Simulation summary

According to RPBE at r2SCAN's lattice, a complex of a phosphorus atom occupying a silicon lattice site and an oxygen atom occupying a carbon lattice site in 4H-CSi in No. 186 (4H polytype, charge +1, Cs symmetry, atom: the defect's O, with 3 Si as neighbours) has an Einstein wavenumber ν̃_E in the stiffest direction with the remaining atoms held fixed of 539 cm^-1.